Computed values

Within r²SCAN ΔSCF on r²SCAN+rVV10 geometries, a V atom (in C9H22O4V; bonded to 4 O, and to O of the surface) of the adsorbed product of the step O-H* + VO(OiPr)3 → O-V(OH)(OiPr)3* on α-cristobalite SiO2(101) with 4.9 single silanols per nm² (coverage 0.61 per nm²) (remark: its lab check passed, but had no case like this; its calibration, in a metal, may not carry over; the product may have lower forms; less sure for a transition metal in a compound) is found to have a V 2p3/2 binding energy (referenced to the vacuum level of the adsorbate-free surface, calibrated to one measured line) of 523.23 eV.
A V atom (in C6H14O3V; bonded to 3 O, and to N of the surface) of the adsorbed product of the step N-H* + VO(OiPr)3 → N-VO(OiPr)2* + iPrOH on NH2- and NH-covered beta-phase Si3N4(0001) (6.0 and 6.0 per nm², respectively) (adsorbed at a surface density of 0.67 × 10¹⁴ per cm²) was studied in PBEsol ΔSCF on r²SCAN+rVV10 geometries (remark: its lab check passed, but had no case like this; its calibration, in a metal, may not carry over; the product may have lower forms; less sure, as electrons probably drifted into a level that the hole pulls down; less sure for a transition metal in a compound), where its V 2p3/2 binding energy (referenced to the vacuum level of the adsorbate-free surface, calibrated to one measured line) equals 519.93 eV.
A V atom (in C6H18N3V; bonded to 3 N, and to Si of the surface) of the adsorbed product of the step Si-H* + V(NMe2)4 → Si-V(NMe2)3* + HNMe2 on Si(100)-(2×1), with one H on each dimer atom (coverage 0.85 per nm²) was studied in HSE06 ΔSCF on r²SCAN+rVV10 geometries (remark: its lab check passed, but had no case like this; its calibration, in a metal, may not carry over; the product may have lower forms; about the mean of a spin-split line; less sure for a transition metal in a compound), where its V 2p3/2 binding energy (referenced to the vacuum level of the adsorbate-free surface, calibrated to one measured line) equals 517.96 eV.